DFT results

Formula & Theory & Remark & Result \\
\hline
diamond(110) contacted by Ti₂Ga₃ & r2SCAN with HSE06 band edges & this method failed its lab check & barrier height ΦBn 4.36 eV; barrier height ΦBp 0.94 eV \\
Pt(100)/single-layer WSi₂N₄ & r2SCAN+rVV10 with HSE06 band edges & this method failed a lab check: a barrier's change between two contacts, against spectra & barrier height ΦBn 1.88 eV; barrier height ΦBp 0.814 eV \\
Sb(011̄2)/single-layer WSSe (S side down) & r2SCAN+rVV10 with HSE06 band edges & this method failed a lab check: a barrier's change between two contacts, against spectra & barrier height ΦBn 0.369 eV; barrier height ΦBp 1.561 eV \\
InP(001) contacted by ScPt & r2SCAN with HSE06 band edges & this method failed its lab check & barrier height ΦBn 0.26 eV; barrier height ΦBp 1.07 eV \\
α-Ga₂O₃(112̄0) contacted by ScIr₂ & r2SCAN with HSE06 band edges & this method failed its lab check & barrier height ΦBn 0.70 eV; barrier height ΦBp 3.93 eV \\
GaN(0001) contacted by ScFe₂ & r2SCAN with HSE06 band edges & this method failed its lab check & barrier height ΦBn 0.88 eV; barrier height ΦBp 2.27 eV \\
InAlAs₂(110) contacted by V₃Ir & r2SCAN with HSE06 band edges & this method failed its lab check & barrier height ΦBn 0.52 eV; barrier height ΦBp 0.84 eV \\
Mo₂B(101) [I4/mcm]/Rb₂CaH₄(001) [I4/mmm] & r2SCAN+rVV10 with HSE06 band edges & this method failed a lab check: a barrier's change between two metals on one substrate & barrier height ΦBn 1.12 eV; barrier height ΦBp 3.30 eV \\
diamond(001) contacted by YRh₂ & r2SCAN with HSE06 band edges & this method failed its lab check & barrier height ΦBn 3.94 eV; barrier height ΦBp 1.36 eV \\
Sb₂Te(0001) [P3̄m1]/InGaO₃(0001) [P6₃/mmc] & r2SCAN+rVV10 with HSE06 band edges & this method failed a lab check: a barrier's change between two metals on one substrate & barrier height ΦBn 0.09 eV; barrier height ΦBp 3.20 eV \\
HfO₂(001) (tetragonal zirconia structure) with an Al₃Sc(111) overlayer & r2SCAN+rVV10 with HSE06 band edges & - & barrier height ΦBn 1.45 eV \\
P63/mmc Ho(10-10) on P43212 SiO2(101) & r2SCAN+rVV10 with HSE06 band edges & this method failed a lab check: a barrier's change between two metals on one substrate; 4f levels left out & barrier height ΦBn 2.14 eV; barrier height ΦBp 5.45 eV \\
HfO₂(1̄11) (baddeleyite structure) with a Pd(111) overlayer & r2SCAN+rVV10 with HSE06 band edges & - & barrier height ΦBn 2.63 eV \\
YCo₅(0001) [P6/mmm]/InP(111)B [F4̄3m] & r2SCAN+rVV10 with HSE06 band edges & this method failed a lab check: a barrier's change between two metals on one substrate & barrier height ΦBn 0.39 eV; barrier height ΦBp 0.99 eV \\
SnO₂(101) (rutile structure) with a Rh(111) overlayer & r2SCAN+rVV10 with HSE06 band edges & - & barrier height ΦBn 0.29 eV \\
Si(001) contacted by HfSi₂, with interfacial Ga & r2SCAN with HSE06 band edges & this method failed its lab check & barrier height ΦBn 0.50 eV; barrier height ΦBp 0.62 eV \\
Nb₂AlC(0001) [P6₃/mmc]/SrMnO₃(111) [Pm3̄m] & r2SCAN+rVV10 with HSE06 band edges & this method failed a lab check: a barrier's change between two metals on one substrate & barrier height ΦBn 0.37 eV; barrier height ΦBp 1.58 eV \\
LaMg₃(110) [Fm3̄m]/AlP(110) [F4̄3m] & r2SCAN+rVV10 with HSE06 band edges & this method failed a lab check: a barrier's change between two metals on one substrate & barrier height ΦBn 0.48 eV; barrier height ΦBp 1.78 eV \\
MgPd(100) [Pm3̄m]/Si₂CN₄(100) [Aea2] & r2SCAN+rVV10 with HSE06 band edges & this method failed a lab check: a barrier's change between two metals on one substrate & barrier height ΦBn 3.31 eV; barrier height ΦBp 2.46 eV \\
PtTe(0001) [R3̄m]/ZrS₂(0001) [P3̄m1] & r2SCAN+rVV10 with HSE06 band edges & this method failed a lab check: a barrier's change between two metals on one substrate & barrier height ΦBn 0.24 eV; barrier height ΦBp 1.44 eV \\
P4/mbm Mo3B2(201) on Fm-3m GeTe(110) & r2SCAN+rVV10 with HSE06 band edges & this method failed a lab check: a barrier's change between two metals on one substrate & barrier height ΦBn 0.49 eV; barrier height ΦBp -0.21 eV \\
C2/m TaSb2(001) on F-43m CdS(110) & r2SCAN+rVV10 with HSE06 band edges & this method failed a lab check: a barrier's change between two metals on one substrate & barrier height ΦBn -0.05 eV; barrier height ΦBp 2.16 eV \\
YCu₅(101̄0) [P6/mmm]/MgSiN₂(120) [Pna2₁] & r2SCAN+rVV10 with HSE06 band edges & this method failed a lab check: a barrier's change between two metals on one substrate & barrier height ΦBn 2.80 eV; barrier height ΦBp 2.78 eV \\
Nb3Pt on GaSb(001) & r2SCAN with HSE06 band edges & this method failed its lab check & barrier height ΦBn 0.28 eV; barrier height ΦBp 0.25 eV \\